Compound	Space group	System	Method	Remark	Result
HfZrNiS4	Cm	-1% biaxial strain in the (001) plane	vdW-DF-cx	doubtful: the gap is so narrow that the bands may be crossed or inverted	computed E_gap 0.02 eV
tetragonal VNi6In	P4/mmm, tetragonal	-	DFT (r2SCAN)	-	heat of formation -0.16 eV atom⁻¹
MgZnSn2As4	I-4	-	vdW-DF2	without LO-TO splitting	highest optical phonon frequency at Γ 274 1/cm
cubic W3V	Fm-3m, cubic	-	DFT (r2SCAN)	-	average volume per atom 15.2 A^3/atom
Pd7In	I4/mmm	-	hybrid DFT (HSE06)	-	heat of formation -0.33 eV atom⁻¹
monoclinic In4Al4P3As5	Cm, monoclinic	-	DFT (PBEsol)	-	hole eff. mass (directional harmonic avg.) 0.172 m0; Voigt–Reuss–Hill shear modulus 34.18 GPa; Young's modulus (Voigt–Reuss–Hill average) 87.87 GPa; νH 0.285; Vickers hardness (empirical model) 5.161 GPa
NbSiC2	P63mc	-	DFT (PBEsol)	-	density of states N(E) averaged over approximately EF ± 0.2 eV 0.434 states/eV per atom; Voigt–Reuss–Hill shear modulus 81.93 GPa; Young's modulus (Voigt–Reuss–Hill average) 216.3 GPa; C11 361.7 GPa; C12 116.4 GPa; C13 113.8 GPa
hexagonal TiMoTe4	P-6m2, hexagonal	-	DFT (LDA)	-	minimum optical phonon frequency ω_min at the Γ point (imaginary modes negative) 27.98 1/cm